At the DFT-PBE level, B2 VRu (Pm-3m) shows a formation energy of -0.23 eV/atom.
At the DFT-r2SCAN level, hexagonal CdAs (P63/mmc) shows a density of states within about 0.2 eV of the Fermi level of 0.557 states/eV per atom, a mean Fermi velocity of 7.684 10⁵ m/s and an energy relative to the Pbca structure of 282.8 meV/atom.